First-principles data

According to r²SCAN, TiPd2 (I4/mmm) (+1% uniaxial strain along [100]) has a lowest optical phonon at the zone centre (negative if imaginary) of 135.9 cm⁻¹.